Simulation summary

Task: estimate the r2SCAN result for Zn substituting for Mg in MgHf2Zr (P4mm) (1 in 9) (remark: doubtful: the reference from which the result counts may be unsound).
Answer: change in volume per atom -1.689 %

Task: estimate the r2SCAN result for Co substituting for Rh in NbRhNi4 (F-43m) (1 in 4) (remark: doubtful: the cells may be in different spin or electronic states, so their differences needn't come from the stated change).
Answer: change in volume per atom -0.006 %

Q: What does r2SCAN+rVV10 give for Cl on a lattice site in rhombohedral graphite (carbon) (1 in 50) (remark: doubtful: the k-mesh, or the interpolation on it, may be too coarse)?
A: The change in volume per atom is 2.959 %.

Task: estimate the r2SCAN result for Ti replacing Sc in orthorhombic ScAg2CoF7 (Imma, No. 74) (1 in 4) (remark: not the ground state; doubtful: the cells may be in different spin or electronic states, so their differences needn't come from the stated change).
Answer: change in volume per atom -0.673 %

Task: estimate the HSE06 result for Ir substituting for Ag in AgBC4N4 (P-43m) (1 in 4) (remark: doubtful: a label or description may not fit the structure that was computed).
Answer: change in volume per atom -9.645 %